With PBEsol, we obtain for ordered W$_{0.75}$Mo$_{0.25}$O$_3$ (space group P4/mmm) a lattice constant a of 7.607 Å, a lattice constant c of 3.804 Å, a density of 6.332 g/cm³, a mean distance to the nearest neighbour of 1.900 Å, a shortest distance from Mo to its first shell of neighbours of 1.897 Å and a longest distance from Mo to its first shell of neighbours of 1.902 Å.

Calculations on La$_3$TiAl$_2$O$_9$ (space group P4/mmm) (uniaxial [110] strain of +1%) with PBE yield a lattice constant a of 3.880 Å, a lattice constant c of 11.56 Å, a density of 6.321 g/cm³, a mean distance to the nearest neighbour of 2.072 Å, a shortest distance from La to its first shell of neighbours of 2.704 Å and a longest distance from La to its first shell of neighbours of 2.788 Å.

Calculations on GaBP$_2$ (space group P3m1) (-0.5% (0001) biaxial strain) with PBEsol yield a lattice constant a of 3.474 Å, a lattice constant c of 5.922 Å, a density of 3.822 g/cm³, a mean distance to the nearest neighbour of 2.072 Å, a shortest distance from B to its first shell of neighbours of 1.975 Å and a longest distance from B to its first shell of neighbours of 2.095 Å.

Calculations on Sc4InN5 (space group C2/m) (-0.8% biaxial strain in the (001) plane) with PBE yield a lattice constant a of 10.58 Å, a lattice constant b of 3.204 Å, a lattice constant c of 7.891 Å, a density of 5.172 g/cm³, a mean distance to the nearest neighbour of 2.227 Å and a shortest distance from N to its first shell of neighbours of 2.209 Å.

Calculations on ordered TiSi$_{0.5}$Ge$_{0.5}$ (space group Pmmm) (-1.5% (001) biaxial strain) with PBE yield a lattice constant a of 3.606 Å, a lattice constant b of 3.731 Å, a lattice constant c of 4.543 Å, a density of 5.336 g/cm³, a mean distance to the nearest neighbour of 2.595 Å and a shortest distance from Si to its first shell of neighbours of 2.595 Å.

With PBE+D3(BJ), we obtain for LiMo$_3$S$_6$ (space group P$\bar{3}$m1) (at a pressure of 3 GPa) a lattice constant a of 3.178 Å, a lattice constant c of 17.39 Å, a density of 5.319 g/cm³, a mean distance to the nearest neighbour of 2.407 Å, a shortest distance from Mo to its first shell of neighbours of 2.399 Å and a longest distance from Mo to its first shell of neighbours of 2.442 Å.

Calculations on Zn3CdS2SeTe (space group Cm) with r2SCAN yield a lattice constant a of 13.39 Å, a lattice constant b of 8.122 Å, a lattice constant c of 9.706 Å, a density of 5.026 g/cm³, a mean distance to the nearest neighbour of 2.427 Å and a β of the conventional cell of 133.5 °.

With PBE, we obtain for RuFe$_2$Ni (space group P4/mmm) (at a pressure of 10 GPa) a lattice constant a of 2.981 Å, a lattice constant c of 5.212 Å, a density of 9.732 g/cm³, a mean distance to the nearest neighbour of 2.452 Å, a shortest distance from Ni to its first shell of neighbours of 2.431 Å and a longest distance from Ni to its first shell of neighbours of 2.981 Å.